compound & symmetry & system & method & remark & formation energy [eV] \\
\hline
Pb$_3$S$_3$SeSn & Cm & neutral Se on the Sn site (next to 3 S and 3 Se), 48-atom cell, from the pure elements & SevenNet-l3i5 (machine-learned potential) & - & 1.16 \\
CdHgZn2S4 & P-42m & neutral Hg vacancy, 32-atom cell, from the pure elements & SevenNet-l3i5 (machine-learned potential) & - & 1.94 \\
AlNZr$_2$ & R-3m & neutral Al on the Zr site, 52-atom cell, from the pure elements & PET-OMAD-S (machine-learned potential) & - & 2.15 \\
La$_3$Pt$_8$Zn & Cm & neutral vacancy on the La sublattice (next to 1 La, 12 Pt and 3 Zn), 36-atom cell, from the pure elements & PET-OMAD-S (machine-learned potential) & - & 2.79 \\
Ag$_5$Ga$_4$Zn$_2$ & P-1 & neutral vacancy on the Ag sublattice (site 3 of 3), 33-atom cell, from the pure elements & PET-OMat-S (machine-learned potential) & - & 0.49 \\
F$_6$IrZn & R-3 & neutral Cu at an interstitial site, 32-atom cell, from the pure elements & PBEsol & - & 0.72 \\
MgSc$_2$Zn & P4/mmm & neutral O at an interstitial site, 32-atom cell, from the pure elements & LDA & doubtful: it includes the strain energy of another functional's geometry & -5.59 \\
Mn$_3$Rb$_2$Se$_4$ & Ibam & neutral Rb self-interstitial, 36-atom cell, from the pure elements & HSE06 & not the ground state; doubtful: it includes the strain energy of another functional's geometry & 1.90 \\
SSe$_3$Y$_4$ & Pm-3m & neutral vacancy on the Se sublattice, 32-atom cell, from the pure elements & MS1 & doubtful: it includes the strain energy of another functional's geometry & 3.46 \\
Hf$_3$N$_6$VZr$_2$ & P4mm & neutral vacancy on the Hf sublattice (site 3 of 3), 48-atom cell, from the pure elements & PET-OMat-S (machine-learned potential) & not the ground state & 2.99 \\
Hf$_4$SSe$_9$Zr & P3m1 & neutral Zr on the Hf site (site 4 of 4), 45-atom cell, from the pure elements & HSE06+D3(BJ) & doubtful: it includes the strain energy of another functional's geometry & -0.03 \\
Co$_2$NbTe$_3$ & P2$_1$/m & neutral vacancy on the Te sublattice (next to 3 Co and 2 Nb), 24-atom cell, from the pure elements & HSE06 & doubtful: it includes the strain energy of another functional's geometry & 1.87 \\